Simulation summary

According to DFT-r2SCAN, Li2Zr3N4 (space group P3m1, #156) has a K_0 of 154 GPa.
At the r2SCAN+rVV10 level, Li3Cd20SbSe24 (space group R3, #146) shows a K_0 of 44 GPa.
According to DFT-r2SCAN, CaRh3Ga2 (space group P6/mmm, #191) has a K_0 of 141 GPa.
According to DFT-r2SCAN, Y5Rh4Ge10 (space group P4/mbm) has a K_0 of 116 GPa.